{"formula": "Si3V2CN4", "sg": "R-3m, no. 166", "xc": "GGA-PBE", "density of states N(E) averaged over approximately EF ± 0.2 eV [states/eV per atom]": 0.394}